{"formula": "ordered In0.75Ga0.25P0.25As0.75(010) surface", "sg": "Cm, no. 8", "case": "8.4 Å film", "xc": "HSE06", "surface formation energy [J m-2]": 0.55}
{"formula": "VMo2(010) surface", "sg": "P21/m, no. 11", "case": "10.9 Å film", "xc": "HISS", "remark": "doubtful: it includes the strain energy of another functional's geometry", "surface formation energy [J m-2]": 3.39}